Computed values

Task: estimate the SevenNet-l3i5 (machine-learned potential) result for Zn2HgMgS4 in P3m1, no. 156 (P3m1 atomic arrangement with 10% mixed pairs).
Answer: energy relative to the P3m1 order with 20% unlike pairs -4.734 meV/atom

Task: estimate the SevenNet-l3i5 (machine-learned potential) result for Pd5Co2Fe3 in C2/m, no. 12.
Answer: shear modulus (Hill average) 61.06 GPa, Young's modulus (Hill average) 163.7 GPa, Poisson's ratio (Hill average) 0.341, longitudinal speed of sound in a polycrystal 5.046 km/s, transverse speed of sound in a polycrystal 2.482 km/s and elastic Debye temperature 346.8 K